A15 Mo3Si (Pm-3n), neutral Si vacancy, 32-atom cell, Si-rich by DFT-PBE → formation energy E_f 3.4 eV
In2Al3As2Sb3 (Cm, No. 8), neutral aluminum antisite on the indium site (AlIn) (next to 1 As and 3 Sb), supercell size: 30 atoms, reference: pure elements by DFT-PBEsol → formation energy E_f -0.2 eV
TaWN2 (Imm2, No. 44), neutral tantalum vacancy (VTa), supercell size: 32 atoms, reference: pure elements by SevenNet-l3i5 (machine-learned potential) → formation energy E_f 1.7 eV
MgZn3O4 (Amm2, No. 38), neutral magnesium vacancy (VMg), supercell size: 32 atoms, reference: pure elements by DFT (LDA) (remark: doubtful: it includes the strain energy of another functional's geometry) → formation energy E_f 8.4 eV
RuPt2 (Immm), neutral Pt vacancy, 27-atom cell, Pt-rich by WC (remark: doubtful: it includes the strain energy of another functional's geometry) → formation energy E_f 2.1 eV
Bi3TeSe2 (P3m1), neutral Se vacancy (site 3 of 4), 36-atom cell, from the pure elements by rev-vdW-DF2 → formation energy E_f 2.1 eV
Sn3GeSe8 (C2/m, No. 12), neutral tin vacancy (VSn) (site 1 of 2), supercell size: 24 atoms, reference: pure elements by DFT (LDA) (remark: doubtful: it includes the strain energy of another functional's geometry) → formation energy E_f 3.1 eV
In2GaSe4, neutral selenium vacancy (VSe) (next to 1 Ga) in a sheet, supercell size: 28 atoms, reference: pure elements by DFT-PBEsol → formation energy E_f 0.6 eV
Cs2AgInCl6 double perovskite (Fm-3m, No. 225), neutral chlorine vacancy (VCl), supercell size: 30 atoms, reference: pure elements by PET-OMat-S (machine-learned potential) → formation energy E_f 2.2 eV
WMoN2 (P63/mmc), neutral W vacancy, 32-atom cell, from the pure elements by PET-MAD-S 1.6 (machine-learned potential) → formation energy E_f -0.7 eV
CuAu-I InAlAs2, neutral arsenic vacancy (VAs), (001) biaxial strain ε = +2%, 32-atom cell, relative to the pure elements by DFT (LDA) → formation energy E_f 3.3 eV
HfZr3CN3 (Pmmm, No. 47), neutral nitrogen antisite on the carbon site (NC), supercell size: 32 atoms, reference: pure elements by DFT-r2SCAN → formation energy E_f -1.5 eV
InGaO3 (Cm, No. 8), neutral gallium antisite on the indium site (GaIn) (6-fold site), supercell size: 30 atoms, reference: pure elements by DFT-PBEsol → formation energy E_f -0.7 eV
TaPtSe4 (P-3m1, No. 164), neutral platinum interstitial (Pt_i), supercell size: 24 atoms, reference: pure elements by r2SCAN+rVV10 (remark: doubtful: it includes the strain energy of another functional's geometry) → formation energy E_f 1.1 eV
In5AlN6 (P3m1, No. 156), neutral indium vacancy (VIn) (site 1 of 5), supercell size: 36 atoms, reference: pure elements by DFT-PBEsol → formation energy E_f 6.6 eV
In3AlP4 (Pmm2, No. 25), neutral phosphorus vacancy (VP) (next to 4 In), supercell size: 32 atoms, reference: pure elements by DFT-PBEsol (remark: doubtful: it includes the strain energy of another functional's geometry) → formation energy E_f 2.6 eV
MgAl2SiO6 (P-3m1), neutral Mg-on-Al antisite, 40-atom cell, from the pure elements by PBE+D3(BJ) → formation energy E_f 2.8 eV
NaLiNb2O6 (R3, No. 146), neutral lithium vacancy (VLi), supercell size: 40 atoms, reference: pure elements by PET-OMat-S (machine-learned potential) → formation energy E_f 3.9 eV
SiGe (R-3m), neutral Ge vacancy, 64-atom cell, Ge-rich by MACE-MPA-0 (machine-learned potential) → formation energy E_f 2.1 eV
SnSiO4 (Cmmm), neutral Si vacancy, 24-atom cell, from the pure elements by DFT-PBEsol → formation energy E_f 13.5 eV
TiVSi4 (P2/c), neutral Si vacancy (next to 5 Si, 2 Ti and 3 V), 24-atom cell, from the pure elements by DFT (LDA) → formation energy E_f 2.4 eV
WMo3SeTe7 (P3m1), neutral W-on-Te antisite (site 5 of 7), 36-atom cell, from the pure elements by DFT-r2SCAN (remark: doubtful: it includes the strain energy of another functional's geometry) → formation energy E_f 4.8 eV
Si4Ge3C (P-43m), neutral O interstitial, 32-atom cell, from the pure elements by PW91 (remark: doubtful: it includes the strain energy of another functional's geometry) → formation energy E_f -2.0 eV
BaTiO3 (Pm, No. 6), neutral titanium antisite on the barium site (TiBa), supercell size: 30 atoms, reference: pure elements by MACE-MPA-0 (machine-learned potential) → formation energy E_f 2.0 eV
PbCdSSe (R3m, No. 160), neutral selenium vacancy (VSe), supercell size: 28 atoms, reference: pure elements by DFT (LDA) → formation energy E_f 2.1 eV
Ga4Al3As7 (R3m), neutral Ga-on-As antisite (site 6 of 7), 56-atom cell, from the pure elements by DFT-r2SCAN (remark: doubtful) → formation energy E_f 3.1 eV
ZrHfS2Se2 (P-3m1, No. 164), neutral sulfur antisite on the selenium site (SSe), supercell size: 24 atoms, reference: pure elements by DFT (LDA) (remark: doubtful: it includes the strain energy of another functional's geometry) → formation energy E_f -0.6 eV
GeSi2 (C2/m, No. 12), neutral germanium vacancy (VGe) (next to 3 Ge and 1 Si), 72-atom cell, Ge-rich growth conditions by DFT-r2SCAN (remark: doubtful) → formation energy E_f 2.9 eV
MoCr2Si6 (C222), neutral Cr-on-Mo antisite, 36-atom cell, from the pure elements by DFT-r2SCAN (remark: doubtful: it includes the strain energy of another functional's geometry) → formation energy E_f 0.6 eV
cuprite (Cu2O), neutral copper vacancy (VCu), 24-atom cell, O-rich growth conditions by DFT-PBEsol → formation energy E_f -0.1 eV
In3Al2As3Sb2 (Cm, No. 8), neutral indium interstitial (In_i), supercell size: 30 atoms, reference: pure elements by PBE+D3(BJ) (remark: doubtful: it includes the strain energy of another functional's geometry) → formation energy E_f 1.8 eV
Li (Im-3m), neutral H interstitial, 54-atom cell, from the pure elements by DFT-PBEsol → formation energy E_f -0.6 eV